Simulation summary

r²SCAN+rVV10 gives the ε-GaSe(0001)/cubic BP(111)B interface a separation work of 0.25 J m-2, a shortest film–substrate distance of 2.94 angstrom and an interfacial dipole shift of -0.42 eV.